Ca2Cu4Si3P in P4mm, neutral Si vacancy (site 1 of 3), 30-atom cell, from the pure elements by r2SCAN+D3(BJ) → energy of formation 2.2 eV
LaPPd2Sb in #129 by DFT-PBEsol → bulk modulus 121 GPa
La2Ir3CuP4 in P-4m2 by hybrid DFT (HSE06) → electronic DOS in a window of about ±0.4 eV centered on the Fermi energy 0.330 states/eV per atom
β-HgS in #216 by DFT (r2SCAN) → a-axis length 5.938 Å; vs experimental value: a = 5.852 Å (sphalerite, 298 K)
antifluorite Li2O, Ir substituting for Li (Ir_Li), site fraction 1/32 by DFT (LDA) → net spin magnetic moment per cell 2 μB, largest local spin magnetic moment μ_spin 1.298 μB
AuCuPd5Sn in #38 by BLYP → electronic DOS in a window of about ±0.4 eV centered on the Fermi energy 0.473 states/eV per atom
Au4GaSb2Sn in #139, (100) surface, 14.0 Å thick film by DFT (r2SCAN) → surface formation energy 0.4 J/m²
alpha-cristobalite O2Si, (001) surface, 12.3 Å thick film by hybrid DFT (HSE06) → surface formation energy 2.1 J/m²; vs experimental value: O2Si (amorphous): mean surface energy 0.26 J/m² (siloxane (Si-O-Si) surface)